With DFT-r2SCAN, we obtain for Li₈GdO₆ (space group R3̄, rhombohedral) a net magnetization of 0.49 T and a spin polarization at the Fermi level of 100 %.
With DFT-r2SCAN, we obtain for Na₄OsO₅ (space group I4, tetragonal) a net magnetization of 0.19 T.